First-principles data

## Sc4NiPt3Se14 in R-3m, #166
PET-OMat-S (machine-learned potential) results
volume per atom: 22.2 Å³ per atom

## Hf5Sb4 in I4/m, #87
DFT-LDA results
electronic density of states near the Fermi level (within about 0.4 eV): 0.871 states/eV per atom

## ordered InCl0.6I0.4 in C2/m, #12, (100) facet, 6.3 Å film
HSE03 results
ionization potential (IP): 5.13 eV

## Zr2NbSe6 in C2/m, #12, isolated sheet, 1 layer
BEEF-vdW results
remark: doubtful
electron work function: 5.38 eV

## AgBi3O4Br2 in Amm2, (110) surface, 3.9 Å film
HSE12 results
calculated direct band gap: 3.720 eV

## Mg3Hf3Zr in P63/m, neutral Hf vacancy, 28-atom cell, from the pure elements
HSE06 hybrid DFT results
remark: doubtful: it includes the strain energy of another functional's geometry
formation energy E_f: 1.97 eV

## Ta2Ir2AlSb in I-42d, #122
PET-MAD-S 1.6 (machine-learned potential) results
min. optical phonon freq. at Γ (imag. as negative): 100.5 cm-1

## MgIn2Ga2 in P4/mbm, #127, Tl replacing In, 1 in 12
HSE06 hybrid DFT results
electronic density of states near the Fermi level (within about 0.4 eV): 0.390 states/eV per atom

## ordered Ga0.4Al0.6N in R3m, #160, neutral N self-interstitial, 40-atom cell
r2SCAN+D3(BJ)-ATM results
total magnetization of the cell: 1 μB
largest local magnetic moment (spin contribution): 0.416 μB

## Fe2Pt3 in Fdd2, #43, (100) facet, 9.2 Å film
mBEEF results
magnetization M: 1.54 Bohr magnetons per atom

## EuZn2Ga2 in P4/nmm, #129
r2SCAN meta-GGA results
spin polarization ratio near the Fermi energy: 73.34 %
largest local magnetic moment (spin contribution): 6.819 μB

## NbW4MoC6 in P-6m2, #187, neutral antisite Mo on the W sublattice (site 2 of 2), 48-atom cell
HSE06 hybrid DFT results
electronic density of states near the Fermi level (within about 0.4 eV): 0.212 states/eV per atom

## Ni4Au2Cu2Ag in Cm, #8
DFT (PBEsol) results
volume per atom: 12.8 Å³ per atom

## Zr6CoSn2 in P-62m, #189, Hf replacing Zr (13-fold site), 1 in 18
r2SCAN meta-GGA results
electronic density of states near the Fermi level (within about 0.4 eV): 0.955 states/eV per atom

## Sr2SnGe2 in P4/mbm, neutral Sr interstitial, 30-atom cell
r2SCAN meta-GGA results
remark: doubtful: the cell's symmetry or starting geometry may have kept it from a lower structure
electronic density of states near the Fermi level (within about 0.4 eV): 0.357 states/eV per atom

## ordered Hf2NiAs0.25P0.75 in Cm, #8
OFR2 results
calculated band gap: 0.00 eV

## ordered CdSn0.5Si0.5O3 in R3, #146, Al replacing Sn, 1 in 4
HSE06 hybrid DFT results
calculated widest DOS gap near the Fermi level E_F: 3.099 eV
calculated energy separation between the highest filled and lowest empty states: 0.000 eV
total magnetization of the cell: 1 μB
largest local magnetic moment (spin contribution): 0.108 μB

## CaIn2Te4 in I422
GAM results
remark: doubtful: it includes the strain energy of another functional's geometry
E_form: -0.41 eV/atom

## AlZrTaO6 in P42nm, #102, neutral Ta-site vacancy, 36-atom cell
r2SCAN meta-GGA results
total magnetization of the cell: 5 μB
largest local magnetic moment (spin contribution): 1.078 μB

## Cu2HgSiSeSTe2 in Cm, #8
AM05 results
volume per atom: 24.4 Å³ per atom

## AsNbO4 in P21, neutral As vacancy, 24-atom cell
HSE06 hybrid DFT results
average nearest-neighbor outward relaxation at the defect site: 0.600 angstrom
largest displacement magnitude among host-lattice atoms: 1.411 angstrom

## Y3GeTe2 in Immm, #71
SOGGA results
electronic density of states near the Fermi level (within about 0.2 eV): 0.339 states/eV per atom

## Cs4TlBi3 in Pmm2, #25, neutral Tl-site vacancy, 32-atom cell, from the pure elements
DFT (PBEsol) results
formation energy E_f: 0.71 eV

## ordered Hf0.5Ti0.5O2 in I41md, #109
HSEsol results
calculated band gap: 3.87 eV
observed: Hf0.5Ti0.5O2 (orthorhombic, Pbcn): optical gap 3.42 eV (film, annealed, indirect allowed transition, XPS Hf:Ti 0.38:0.62, optical absorption)